Calculated properties

formula; system; method; remark; TS energy referenced to the separated reactants, neutral dangling bond and gas-phase HF [eV]
T4-type C adatom (directly above a second-layer C) with a dangling bond backed by three Si, near SiO2 on the polar faces of 4H-SiC; 0.5 Å into the amorphous SiO2 from interface 1, the Si face, (0001), of 4H-SiC against SiO2, total charge 0, reaction: C• + HF → C-F + H; HSE06; "one path at one site in one model; a route with other bond changes is lower; the released atom ends up bonded, not free; an end point may not be fully relaxed; more than one step, with one saddle converged; not checked against measurements"; 1.44